compound  symmetry  case  theory  remark  result
Mg diffusion along the Σ5 (310)[001] symmetric tilt grain boundary in fcc Cu  -  -  RPBE  the same calculation in r2SCAN missed its lab check  activation energy for diffusion along [1-30] (including any defect formation energy) 1.52 eV
amorphous In-Ga-Zn oxide (In:Ga:Zn = 10:1:1)  -  In atom (bonded to 6 O; to 5 O without the defect; 2.31 Å from the defect) at interstitial H (charge -1; as a hydroxyl; nearest metals In at 2.3 Å, Zn at 2.4 Å, In at 2.5 Å, In at 2.7 Å and In at 2.9 Å)  r2SCAN  not checked against measurements; a learned potential made the glass; it may ionize in a larger cell; metals trap two of the electrons, and in HSE06 such forms are almost never as stable as charge +1; includes a lasting rearrangement of the glass; without the cell's charged background, about 0.2 eV higher per unit of positive charge; with the core hole its sign may differ  initial-state indium 1s core-electron binding energy minus its mean value in the film without defects 0.31 eV; defect-induced initial-state shift in the In 1s binding energy of the same atom 0.32 eV
SiHCl3 adsorbed on Co/Si-terminated CoSi(100) precovered with 1.9 (EtCp) per nm²  -  1.56 nm² cell  r2SCAN+rVV10//rev-vdW-DF2  the same calculation in rev-vdW-DF2 missed its lab check on clean surfaces; it may split as it lands; the slab's lower magnetic state isn't used  adsorption energy (negative values indicate binding) -0.66 eV
uncovered (111) face of rhodium  -  surface Rh atom (bonded to 9 Rh, and to C of the adsorbate; level with the adsorbate-free surface's top heavy atom; one of 6 alike) beside the adsorbed product of the step AlMe2* → AlMe* + Me* (earlier: AlMe3 monomer dissociates at its bond to Me), coverage 1.01 per nm²  RPBE ΔSCF on r2SCAN+rVV10 geometries  its lab check passed, but had no case like this; the product may have lower forms  Rh 3d5/2 core-level binding energy relative to EF (calibrated against one experimental peak) 306.96 eV; Rh 3d5/2 binding energy shift relative to the substrate peak -0.26 eV
ScBr3* dissociation to ScBr2* and Br* on the Al/Sc-terminated Al3Sc(111) surface at a preadsorbed Al coverage of 16.4 nm⁻²  -  1.16 nm² cell  harmonic transition-state theory on RPBE//rev-vdW-DF2  the surface itself rearranges; the barrier may be too high, as the path starts above the reactants' lowest state; may be too fast, as any rise to the separated fragments isn't counted  log10(k1/s⁻¹), forward step, T = 200 °C 2.9; log10(k1/s⁻¹), forward step, T = 300 °C 4.6; log10(k1/s⁻¹), forward step, T = 400 °C 5.8
amorphous In-Ga-O with In:Ga = 1:5  -  O atom (of a hydroxyl; neighbours Ga at 1.89 Å (which has 4 O), Ga at 1.90 Å (4 O); H at 1.018 Å; 1.02 Å from the defect) at interstitial H (charge +1; as a hydroxyl; nearest metals Ga at 2.3 Å, Ga at 2.5 Å, Ga at 2.6 Å, Ga at 3.0 Å and Ga at 3.2 Å), 1 eV broadening, energy scale calibrated to ZnO's measured peak  r2SCAN with half a core hole  not checked against measurements; a learned potential made the glass  O K-edge peak absorption cross section (single peak) 1.72 Mb
monoclinic Ga2O3  -  substitutional In on the Ga site neighboring substitutional S on the O site, charge +1, spin 1/2, on the O site with 3 Ga at a mean 1.91 Å and the Ga site with 6 O at a mean 2.00 Å, about C1 symmetry, nucleus: S with 2 Ga at 2.23 to 2.34 Å, 1 O at 2.39 Å and 1 In at 2.53 Å, part of the defect and with the most spin  HSE06  this charge is never the stable one  ³³S NQCC -29.2 MHz; asymmetry of the EFG tensor 0.43; site spin magnetisation (Voronoi-cell integration) 0.473 electrons; s-projected spin magnetization within the atom's PAW sphere 0.027 electrons; spin-up minus spin-down p occupation in the atom's PAW sphere 0.300 electrons; integrated d spin density inside the atomic PAW sphere 0.002 electrons
otherwise H-covered Ge(110)  -  reaction Ga(CH3)2* + H* → GaCH3* + CH4(g) (elimination from an adsorbed fragment; the group's CH3 leaves with the other site's H) at two bonded surface atoms (Ge-Ga(CH3)2 and Ge-H), 1.36 nm² cell  r2SCAN+rVV10  not checked against measurements  E_rxn to fully separated products 0.62 eV; reaction energy with products still adsorbed 0.47 eV; E_des (product) 0.15 eV
hydroxyl-terminated bixbyite In2O3(111) with 3.4 bridging OH groups per square nanometer  -  N atom (in C9H17N2Zr; bonded to 2 C and Zr, and to In of the surface) of the adsorbed product of the step O-H* + ZrCp(NMe2)3 → O-Zr(C5H5)(NMe2)2* + HNMe2, coverage 0.56 per nm²  PBEsol ΔSCF on r2SCAN+rVV10 geometries  its lab check passed, but had no case like this; the product may have lower forms  binding energy Eb of the nitrogen 1s level with respect to the vacuum level of the surface without adsorbates (calibrated to one measured line) 402.86 eV
gas-phase oxidative addition Ru(acac)2(CO) + CH3OH → RuH(CH3O)(acac)2(CO)  -  acac: acetylacetonate  ωB97M-V//ωB97X-D3(BJ)  this method missed its lab check on transition metals' reaction enthalpies; a species has a lower, rearranged form  enthalpy change of the reaction at 298 K 103.0 kJ mol⁻¹; ΔG_rxn (100 °C, 1 bar) 168.7 kJ mol⁻¹; ΔG_rxn (200 °C, 1 bar) 186.6 kJ mol⁻¹; ΔG_rxn (300 °C, 1 bar) 204.2 kJ mol⁻¹; ΔG_rxn (400 °C, 1 bar) 221.7 kJ mol⁻¹
ZB GaAs  -  substitutional Ir on the Ga site, charge +1, 1 unpaired electron  PBEsol (partly with r2SCAN force constants) + T-matrix  not checked against measurements; the defect's scattering is probably a little low; a charged defect's resonance can depend on the cell's size; leaves out scattering by the defect's spin or reorientation; rough, as its electronic state depends on the k-points  lowest resonant phonon-scattering frequency, sharp or broad, from the scattering phase shifts 1.3 THz
elementary step CF3CHO* → CF3CO* + H* on I-covered Ir(111) with 2.9 preadsorbed I atoms per nm²  -  1.03 nm² cell  RPBE//rev-vdW-DF2  only an estimate, as no saddle converged; the clean surface's value is doubtful  TS energy shift, covered minus clean surface, gas-referenced 0.00 eV
interstitial copper near the interface between amorphous Al2O3 and the underlying amorphous InGa3Zn2O8  -  1.0 Å into the amorphous InGa3Zn2O8 from interface 2, bonded to 4 O at charge +3, bonded to 2 O at charge +1  HSE06  one site in one model; shallow levels aren't counted; includes a wider rearrangement of the stack; the defect moves or rebonds away from this site  preferred charge state for a Fermi level at the valence band top of amorphous InGa3Zn2O8 3 e; stable defect charge for the Fermi level at the bottom of the conduction band of amorphous InGa3Zn2O8 1 e
TaC  Fm-3m  free-standing 0.47 nm thick (110) film, 3 atomic layers  PBEsol on rescaled r2SCAN geometries  -  electronic density of states at the Fermi energy, N(EF) 0.512 states/(eV atom)
reaction NiCp(NO)* → Ni(Cp)* + NO* on Ni/Si-terminated NiSi(111) precovered with 5.2 CH3 per nm²  -  1.16 nm² cell  harmonic transition-state theory on r2SCAN+rVV10//rev-vdW-DF2  the same calculation in rev-vdW-DF2 missed its lab check on clean surfaces' barriers; the layer rearranges into a higher form than its reference, and a lower one may exist; may be too fast, as any rise to the separated fragments isn't counted  log₁₀ of the reaction probability per gas-surface collision at 300 °C, without blocking by the layer 0.0
F_O defect in a-In-Ga-Zn-O with a cation ratio of In:Ga:Zn = 4:1:1  -  -  HSE06  a learned potential made the glass; not checked against measurements; a lower hop is often missed; one hop doesn't show how mobile it is  site-to-site σ of the lowest single-hop barrier, F moving in charge state +1 0.55 eV
TaN  P-6m2, hexagonal  cleavage fracture on a (10-10) plane decorated with C_N substitutional defects, WC-type structure, 2.95 C per nm² or 1 per 4 primitive cells of the plane, neutral cell, cut between atomic planes 1.70 Å apart, with N outermost on one side and Ta on the other  r2SCAN+rVV10 on r2SCAN geometries  not checked against measurements; r2SCAN probably overstates the clean faces' magnetism; the clean faces are a reconstruction, which may need heat to form  E_seg per C atom (bulk → relaxed cleavage surface, negative values weaken cohesion) 0.16 eV; change in relaxed work of separation ΔW_sep/W_sep,0 relative to the pure crystal 1.6 %; Griffith work of fracture after relaxation (both fracture surfaces together) 5.01 J/m2
w-ZnO:Ca with Ca at 16.7% of cation sites  -  stress-free, one quasi-random Zn40Ca8O48 cell, uniform polarization reversal through the layered hexagonal structure  LDA  not checked against measurements  polarization reversal barrier 90.2 meV per formula unit; energy difference between the reversed and initial states at fixed dopant positions 0.9 meV per formula unit; Ps = ΔP/2 along the c axis 78.9 μC/cm2
adsorbate-free Si(100) with tilted dimers in a p(2×2) arrangement  -  band of the antisymmetric N-C stretch of CH3 bonded to N (the highest in wavenumber of 3 such; one mode per cell) at the reacting site after the step HfCp(NMe2)3 → Hf(C5H5)(NMe2)2* + NMe2*, 1.2 nm² cell  PBEsol  not checked against measurements; the product may have lower forms; rough, from few k-points  IR band intensity per simulation cell (sum over both field directions parallel to the surface) 190 km/mol
scission of the Si–O bond of Si(CH2OH)(OH)2-OSiH3, a cluster model of a low-κ film or a silane monolayer, by HF together with H3O⁺ in water  -  3 further explicit waters, etchant at 1 mol/L, its parts already together, associative path  ωB97M-V/SMD//B3LYP-D4  this method missed its lab check; in ωB97M-V/SMD it lies below a neighboring minimum, so is no barrier from that side  Gibbs energy ΔG of transition state 2 (transfer of hydrogen) relative to the infinitely separated reactants at 25 °C 37.2 kJ mol⁻¹; Gibbs free energy of TS3 (Si-O bond cleavage) relative to the separated reactants at 25 °C 22.9 kJ mol⁻¹
Si vacancy near the SiO2/4H-SiC(11-20) interface  -  5.3 Å into the 4H-SiC from interface 1, at a site bonded to 4 C  HISS  one site in one model; a metastable level in HSE06; the defect moves or rebonds away from this site; the same calculation in HSE06 missed its lab check  (+1/0) charge transition level above the VBM of 4H-SiC 2.38 eV; (0/-1) charge transition level above the VBM of 4H-SiC 1.86 eV
one Zn atom on substrate-free monolayer 1H-WSe2 with an isolated O_Se point defect in the top Se sublayer  -  where it lands from above, in a periodic sheet of 81 atoms  r2SCAN+rVV10  -  ε_HOMO relative to E_vac on the atom's side -5.42 eV; LUMO energy relative to the vacuum level on the atom's side -3.79 eV
free-standing (001) slab of polar orthorhombic (Pca21) ZrO2 with 6 cation layers  -  polar axis c, 1×2 cell, with 2 × (OH⁻ added on the positive face and H⁺ added on the negative face), doped with 1 Ta for Zr and 1 N for O per 53 Å² cell, dopants in the outermost cation layer at the polarization's positive face  r2SCAN+rVV10  not checked against measurements; includes a lasting rearrangement of the host  average bond-vector change from doping in cation layer 1, counting from the positively polarized face 0.35 angstrom; average bond-vector change from doping in cation layer 2, counting from the positively polarized face 0.17 angstrom; average bond-vector change from doping in cation layer 3, counting from the positively polarized face 0.09 angstrom; average bond-vector change from doping in cation layer 4, counting from the positively polarized face 0.03 angstrom; average bond-vector change from doping in cation layer 5, counting from the positively polarized face 0.01 angstrom; average bond-vector change from doping in cation layer 6, counting from the positively polarized face 0.00 angstrom
amorphous In-Zn-O with In:Zn = 5:1  -  O atom (bonded to 4 In at 2.18 to 2.30 Å), defect-free, quenched sample 6  LAK on r2SCAN geometries  such values missed their lab check; a learned potential made the glass  NQCC C_Q for ¹⁷O 1.69 MHz